Compound & Case & Method & Remark & Isotropic ⁵³Cr hyperfine coupling constant [MHz] & Anisotropic hyperfine constant b of ⁵³Cr (A∥ = a + 2b) [MHz] \\
\hline
MgO & Cr_Mg defect, charge +1, spin 3/2, about Oh symmetry, nucleus: Cr with 6 O at 2.02 Å, part of the defect and with the most spin & r2SCAN on HSE06 geometries & transition-metal guests' couplings missed their lab check; the orbital term is left out, and may be large; in a test radical the isotropic part was over 25% off the all-electron value & 27.4 & 0.00 \\
corundum (Al2O3) & Cr_Al defect, charge +1, spin 1, about C1 symmetry, nucleus: Cr with 6 O at 1.84 to 1.96 Å, part of the defect and with the most spin & DD-PBE0 on HSE06 geometries & transition-metal guests' couplings missed their lab check; the orbital term is left out, and may be large & 29.0 & 10.2 \\